compound & system & method & remark & integrated IR absorption intensity per cell, summed over both in-plane polarisations [km/mol] \\
\hline
(101)-oriented alpha-cristobalite SiO2 with 4.9 Q3 Si-OH surface sites per nm² & band of the scissor of CH2 bonded to C and N (mixed with the antisymmetric deformation of CH3 bonded to C; one mode per cell) at the reacting site before the step O-Hf(NEtMe)(OH)2* + H2O → O-Hf(OH)3* + HNEtMe (earlier: Hf(NEtMe)4 binds at O-H and loses NEtMe as HNEtMe, then H2O replaces the grafted group's NEtMe with OH, releasing HNEtMe (twice)), computational cell 1.6 nm² in area & PBEsol & not checked against measurements; rough, from few k-points & 2.9 \\